Simulation summary

Within DFT-PBEsol, Tl₃H₂Br in Immm (1.5 GPa) (remark: doubtful) is found to have a lattice constant a of 3.459 Å, a lattice constant c of 12.22 Å and a mean distance to the nearest neighbour of 2.478 Å.

Ti2PdN in P63/mmc was studied in PBEsol+DMFT, where its largest lasting moment of a d shell in the paramagnet equals 0.124 μB, its largest instantaneous moment of a d shell equals 1.543 μB and its mass enhancement of the quasiparticles equals 1.160.

Within r2SCAN+SOC, YZrZn2 in P4/mmm is found to have a density of states within about 0.2 eV of the Fermi level of 0.723 states/eV per atom and a mean Fermi velocity of 2.678 10⁵ m/s.

BiTaSe₄ in I4₁/a was studied in HISS+SOC, where its mean electron mass equals 0.56 m_e.

Within PET-OMat-S (machine-learned potential), MgY2Ag in P4mm is found to have a shear modulus (Hill average) of 20.80 GPa, a Young's modulus (Hill average) of 54.08 GPa, an elastic constant C11 of 68.65 GPa, an elastic constant C12 of 33.00 GPa, an elastic constant C13 of 38.17 GPa and an elastic constant C33 of 51.85 GPa.

Within rVV10, Zr₃TiP₂Te₄ in Pm is found to have a calculated band gap of 0.00 eV.

Ba₂Sb₂O₅ in P2₁/c was studied in DFT-r2SCAN, where its lowest optical phonon at the zone centre (negative if imaginary) equals 36.72 cm⁻¹, its mean electronic relative permittivity equals 4.569 and its long-wavelength refractive index (mean over directions) equals 2.137.

MgCdSi₂SbAs₃ in P1 was studied in PET-OMAD-S (machine-learned potential), where its shear modulus (Hill average) equals 24.56 GPa, its Young's modulus (Hill average) equals 64.53 GPa, its highest zone-centre vibration of the computed cell equals 373.0 cm⁻¹, its energy of mixing from MgCdSi2As4 and MgCdSi2Sb4 in the I-4 structure equals 10.52 meV/atom, its Poisson's ratio (Hill average) equals 0.314 and its longitudinal speed of sound in a polycrystal equals 4.491 km/s.

MoCu₃Zn₂ in P4/mmm was studied in PET-OMat-S (machine-learned potential), where its volume equals 13.2 Å³/atom.

RbLi₂SeCl in I4mm was studied in SCAN+rVV10 (remark: doubtful: the cell isn't fully relaxed), where its hole mass (harmonic mean over directions) equals 1.638 m_e.

Within PET-OMat-S (machine-learned potential), MnFe₂Ni in I4/mmm (+2% isotropic strain within the (001) plane) is found to have a volume of 11.5 Å³/atom.

MgHgSn₂P₄ in I-4 ([001] axis strained uniaxially by -0.8%) was studied in LMBJ, where its calculated smallest direct gap equals 1.251 eV.

Sn₂Zn₂Se₃Te in C2 was studied in vdW-DF (remark: doubtful: it relaxed to a cell whose proportions differ from the given one's by over 8%), where its energy of formation equals -0.47 eV/atom.

Co₂Al₂Si in P-3m1 was studied in HISS (remark: without LO-TO splitting), where its top optical phonon equals 403 cm-1.

KAg₂SbCl₆ in R-3 was studied in DFT-PBEsol (remark: without LO-TO splitting), where its top optical phonon equals 244 cm-1.

Within DFT-r2SCAN, CaMgTl₂Br₆ in R-3 is found to have an elastic Debye temperature of 110.7 K.